Computed values

transition-state theory on r2SCAN+rVV10 predicts that the reaction [C4H9O3P]H* + HfCp2Me2 → [C4H9O3P]Hf(C5H5)2Me* + CH4 (HfCp2Me2 = bis(cyclopentadienyl)dimethylhafnium) at a full inhibitor layer of butylphosphonic acid (bound by BuPO3H2 + OH* → PC4H10O3* + H2O; 3.4 per nm²), less one molecule per cell, on amorphous SiO2 with 4.1 OH/nm² (1.45 nm² surface unit cell, gas-phase pressure of 10 Pa) (remark: not checked against measurements; one patch of a glass that a learned potential made; the slab has a lower form; with estimated vibrations) has a log10 of the net rate per site in s⁻¹ at 150 °C, ignoring competing reactions of -1.5, a log10 of the net rate per site in s⁻¹ at 250 °C, ignoring competing reactions of -1.6 and a log10 of the net rate per site in s⁻¹ at 350 °C, ignoring competing reactions of -1.7.